Computed values

Formula, Symmetry, System, Theory, Remark, Result
Mn5CoNi, R3m, -2% biaxial strain in the (0001) plane, r2SCAN meta-GGA, -, D(E) averaged from about 0.2 eV below to about 0.2 eV above E_F 1.318 states/eV per atom; E(ε) − E(0) 17.72 meV atom⁻¹; direction-averaged in-plane stress σ_ip (positive for tension) -14.50 GPa
W, -, -1% uniaxial strain along [110], DFT (PBEsol), -, "D(E) averaged from about 0.2 eV below to about 0.2 eV above E_F 0.460 states/eV per atom; average band velocity magnitude at E_F 8.083 10⁵ m/s; E(ε) − E(0) 2.252 meV atom⁻¹; uniaxial stress (+ tensile, − compressive) -4.260 GPa"
CoSc2O, R-3m, -, BEEF-vdW, -, D(E) averaged from about 0.2 eV below to about 0.2 eV above E_F 0.724 states/eV per atom; average band velocity magnitude at E_F 2.893 10⁵ m/s
Co4Al3, I4/mmm, -, r2SCAN meta-GGA, -, D(E) averaged from about 0.2 eV below to about 0.2 eV above E_F 0.553 states/eV per atom; DOS spin polarization near E_F -47.48 %; maximum spin magnetic moment on a single atom 1.585 μB
Ti2CoNi2Si4, P-3m1, -, HSE06 hybrid DFT, -, D(E) averaged from about 0.2 eV below to about 0.2 eV above E_F 0.554 states/eV per atom; G_H 41.88 GPa; Hill Young's modulus E_H 116.0 GPa; elastic constant C11 237.1 GPa; elastic constant C12 170.0 GPa; elastic constant C13 123.4 GPa
Ta5CuAl4, P4/mmm, -, DFT-LDA, -, D(E) averaged from about 0.2 eV below to about 0.2 eV above E_F 0.509 states/eV per atom
La2Mn2CSi2, C2/m, on the lattice of La2Mn2CGe2, TM, "doubtful: the average over energy may be far from the value at the Fermi level itself, and can even change the other way", D(E) averaged from about 0.2 eV below to about 0.2 eV above E_F 0.853 states/eV per atom
V3N, P-6m2, on the lattice of Mn3N, r2SCAN meta-GGA, -, D(E) averaged from about 0.2 eV below to about 0.2 eV above E_F 1.051 states/eV per atom; average band velocity magnitude at E_F 2.167 10⁵ m/s